Calculated properties

low-density non-crystalline InGaZnO4 (mass density 5.24 g/cm³), O atom (bonded to 2 Ga and 1 Zn; 3.32 Å from the defect) at interstitial H (charge -1; as H on metal; nearest metals Zn at 1.8 Å, In at 1.9 Å, In at 2.8 Å, Ga at 2.8 Å and In at 3.1 Å); r²SCAN (remark: not checked against measurements; a learned potential made the glass; usually not the lowest form at this charge; without the cell's charged background, about 0.2 eV higher per unit of positive charge; with the core hole its sign may differ); ΔE_B(O 1s, initial state) with respect to the pristine-film O average: 0.27 eV; O 1s binding energy shift in the initial-state approximation, relative to the same atom without the defect: 0.14 eV